gas-phase reaction Ga(C₂H₅)(CH₃O)₂ + CH₃OH → Ga(CH₃O)₃ + C₂H₆
functional: ωB97X-D3(BJ)
Ga-C distance (reacting bond in the first reactant): 1.95 Å
Ga-C Mayer bond order (reacting bond in the first reactant): 1.06
Hirshfeld charge on the Ga in the first reactant: 0.60 e
H-O distance (reacting bond in the second reactant): 0.96 Å
H-O Mayer bond order (reacting bond in the second reactant): 0.98